Simulation summary

Calculations on hexagonal Bi2 P2 Ti3 Zr1 (No. 187) (P3m1-ordered, unlike-pair fraction 23%) with GGA-PBEsol yield a bulk modulus B of 114 GPa.
With PET-OMat-S (machine-learned potential), we obtain for hexagonal Al1 C2 Hf4 Ru1 (No. 187) an elastic tensor component C44 of 69.52 GPa, a νH of 0.268, a polycrystalline longitudinal sound velocity of 4.843 km s⁻¹, a shear sound speed (polycrystalline) of 2.725 km s⁻¹ and a Debye temperature from elastic wave velocities of 358.1 K.
Calculations on monoclinic Te6 Ti1 V1 Zr1 (No. 8) with r²SCAN yield a net magnetization of 0.2 μB/atom.
With AM05, we obtain for trigonal Hg1 Se7 Te1 Zn7 (No. 156) (uniaxial strain ε = -2% along [0001]) a theoretical band gap of 0.5 eV.
With HSE, we obtain for YMg2La (Fm-3m) (remark: doubtful: it includes the strain energy of another functional's geometry) a ΔHf of -0.2 eV/atom.
Calculations on Li2Ga2O3Te (C2) with HSE yield an average electron effective mass of 0.35 mₑ.
Calculations on hexagonal N4 Sn3 Y1 (No. 194) with BEEF-vdW yield a mean atomic volume of 15 Å^3/atom.
Calculations on CsLiFeS2 (Cmme) (spins 120° spiral) with GGA-PBEsol (remark: doubtful) yield a relative energy ΔE (FM start = 0) of 46.34 meV per Fe atom.
Calculations on cubic Al1 Rh1 (No. 198) with r²SCAN yield a ρ of 7.854 g/cm^3, an average nearest-neighbor distance of 2.503 Å, a lattice parameter a of 4.789 Å and an average Rh-site bond length (13 nearest neighbors) of 2.741 Å. Experimentally, Al1 Rh1 (Pm-3m) has a density of 8.1 g/cm³ (X-ray).
With r²SCAN, we obtain for trigonal C4 Cr1 Si1 Ti2 (No. 156) a max. atomic spin moment ms of 2.256 μ_B.
With HSE12s, we obtain for Pt2Pb3 (P-3m1) (on the lattice of Pt2In3) a mean density of states in a window of roughly ±0.2 eV centred on EF of 0.320 states/eV per atom.
With r²SCAN, we obtain for YCu2Sn2 (P4/nmm) (-2% biaxial strain in the (001) plane) (remark: doubtful) an elastic strain energy of 6.861 meV atom⁻¹.
Calculations on hexagonal C1 Sc1 Te1 Y1 (No. 186) with LDA yield a mean atomic volume of 19 Å^3/atom.
Calculations on SrCuS2 (Cmcm) with MACE-MPA-0 (machine-learned potential) yield a ΔHf of -1.1 eV/atom.
With DD-RSH-CAM, we obtain for monoclinic C8H18N2Te4 (No. 12) a theoretical direct band gap of 2.685 eV.
Calculations on monoclinic Co1 Fe10 Pd1 (No. 12) (uniaxial strain ε = -1% along [010]) with EAM (force field) yield a mean atomic volume of 12 Å^3/atom.
With optB88-vdW, we obtain for orthorhombic Hf2 Pt3 Ru3 (No. 47) a mean density of states in a window of roughly ±0.2 eV centred on EF of 0.912 states/eV per atom.
With r²SCAN, we obtain for trigonal Co1 Fe1 Mn2 Ni2 (No. 156) (fixed Mn2FePtNi2 cell) an average nearest-neighbor distance of 2.525 Å and an average Co-site bond length (14 nearest neighbors) of 2.726 Å.
Calculations on Al6O (R-3m) (on the lattice of Ga6O) with r²SCAN yield a lowest zone-centre optic mode frequency (negative when imaginary) of 82.69 cm-1.
Calculations on orthorhombic Nb2 Ni1 V1 (No. 40) with GGA-PBEsol yield a mean atomic volume of 15 Å^3/atom.
Calculations on monoclinic Ag3 Ba1 O6 Pb2 (No. 12) with GGA-PBEsol yield a lowest zone-centre optic mode frequency (negative when imaginary) of -82.31 cm-1.
With revM06, we obtain for cubic P1 Rh1 Th1 (No. 216) a mean atomic volume of 22 Å^3/atom.
Calculations on IrRh4 (I4/m) with SevenNet-0 (machine-learned potential) yield a bulk modulus B of 256 GPa.
Calculations on post-aragonite CaCO3 with LAK (remark: doubtful) yield an average electron effective mass of 1.96 mₑ.
Calculations on hexagonal Cu1 La3 Pb1 Se7 (No. 173) with r²SCAN yield a hole effective mass (harmonic mean over directions) of 0.967 mₑ.
Calculations on triclinic C20H10N2 (No. 2) (under 4.5 GPa) with HSE06+D3(BJ) yield an average electron effective mass of 1.95 mₑ.
With r2SCAN+D4, we obtain for monoclinic Br6 C6 (No. 14) an average electron effective mass of 0.75 mₑ.
Calculations on monoclinic Ge2 Ni1 V2 (No. 12) with GGA-PBEsol yield a mean atomic volume of 13 Å^3/atom.
Calculations on hexagonal Pt1 Sn1 Zn2 (No. 194) (fixed PtZn2Ge cell) with GGA-PBEsol yield a theoretical band gap of 0.0 eV.
Calculations on trigonal Cr1 Cs2 H6 Li1 (No. 164) (ferromagnetic (10-10) sheets with alternating magnetization) with HSE yield a theoretical band gap of 4.8 eV.
Calculations on trigonal Cd3 Mg1 S1 Se3 (No. 156) with PET-MAD-S 1.6 (machine-learned potential) yield a shear modulus (VRH average) of 16.83 GPa, a Young's modulus (Voigt–Reuss–Hill average) of 45.47 GPa, an elastic tensor component C11 of 74.05 GPa, an elastic tensor component C12 of 40.53 GPa, an elastic tensor component C13 of 36.33 GPa and an elastic tensor component C33 of 82.42 GPa.
Calculations on Ti4ReCo (Cmmm) with LDA yield a mean density of states in a window of roughly ±0.2 eV centred on EF of 1.295 states/eV per atom.